| Compound | Symmetry | System | Method | Remark | Enthalpy of formation [eV atom⁻¹] | experiment |
|---|---|---|---|---|---|---|
| tetragonal NaMgSb | P4/nmm | - | WC | - | -0.53 | - |
| tetragonal Mg₂CuZnO₄ | P4/mmm | - | PBEsol | - | -1.90 | - |
| tetragonal PbSn₄Se₅ | I4/mmm | - | r2SCAN | - | -0.46 | - |
| monoclinic Hf₂N₂O | C2/m | - | MACE-MPA-0 (machine-learned potential) | - | -2.27 | - |
| h-BN | P6₃/mmc | - | optB88-vdW | - | -1.61 | formation enthalpy -59.97 kcal/mol, or -1.3 eV/atom (hexagonal, 298 K, fluorine combustion calorimetry) |
| tetragonal TlAg₂PS₄ | I-42m | - | PET-OMat-S (machine-learned potential) | - | -0.28 | - |
| orthorhombic GeSc₂SeTe₃ | Imm2 | - | AM05 | doubtful: it includes the strain energy of another functional's geometry | -0.90 | - |
| orthorhombic TaWCN | Pmn2₁ | - | PBE | doubtful: it includes the strain energy of another functional's geometry | -0.59 | - |
| hexagonal Be₃La₂P₄ | P-6m2 | - | PET-MAD-S 1.6 (machine-learned potential) | - | -0.81 | - |
| Mg2ZnO3 | P-3m1 | - | SevenNet-l3i5 (machine-learned potential) | - | -2.23 | - |
| triclinic Si₃GeN₄SeO | P1 | 42% unlike-species pairs, P1 ordering | RPBE | doubtful: it includes the strain energy of another functional's geometry | -0.81 | - |
| cubic HfOSe | F-43m | - | PBE | - | -1.45 | - |
| rhombohedral MgZnSi₂O₆ | R3 | - | SevenNet-l3i5 (machine-learned potential) | - | -2.41 | - |
| orthorhombic ZrSiO₄ | Cmmm | - | revPBE | - | -2.61 | ZrSiO4 (zircon, I41/amd): formation enthalpy -2033.4 kJ/mol |
| hexagonal Mn₂P | P-62m | ferromagnetic order | LAK | doubtful: it includes the strain energy of another functional's geometry | -0.30 | - |
| monoclinic CsRbGe₂Br₆ | Pm | - | r2SCAN+D3(BJ) | doubtful: it includes the strain energy of another functional's geometry | -1.38 | - |
| orthorhombic CoPdPAs | Pmm2 | - | MACE-MPA-0 (machine-learned potential) | doubtful: it relaxed to a cell whose proportions differ from the given one's by over 8% | -0.27 | - |
| trigonal MoSi₂C₃ | P3m1 | - | PBEsol | - | 0.04 | - |
| Ba2ScNbO6 | P4/mmm | - | rSCAN | doubtful: it includes the strain energy of another functional's geometry | -3.35 | - |
| cubic KSrNbBiO₆ | F-43m | - | revTPSS | doubtful: it includes the strain energy of another functional's geometry | -2.12 | - |
| MgZnSn2O6 | R3 | - | PBEsol | - | -1.91 | - |
| monoclinic Y₃Sc₂InN₆ | P2/m | - | PBEsol | - | -1.56 | - |
| orthorhombic RuB₂ | - | - | PET-OMAD-S (machine-learned potential) | - | -0.32 | - |
| h-ScN | P6₃/mmc | - | RPBE | - | -1.92 | ScN (Fm-3m): formation enthalpy -284.5 kJ/mol (single crystal, 298 K) |